DFT results

CaMgZn$_2$Al (I-4m2, tetragonal) was studied in r²SCAN, where its ab-plane electron-phonon resistivity at 300 K equals 10.99 μΩ·cm, its phonon-limited electrical resistivity ρ$_c$ at 300 K equals 9.569 μΩ·cm, its λ$_e$-ph equals 0.373 and its average distance an electron travels between collisions at 300 K equals 10.53 nm.